compound, system, theory, remark, "⟨ICOHP⟩ of F–Hf bonds, added F bound to 1 Hf [eV]", "avg. F-Hf bond order from ICOBI, added F on 1 Hf"
"hydroxylated monoclinic HfO2(001), with 7.6 bridging OH per nm², after adsorbing 0.9 HF per nm²", 1.05 nm² cell, r2SCAN+rVV10, from a provisional projection, -5.74, 0.64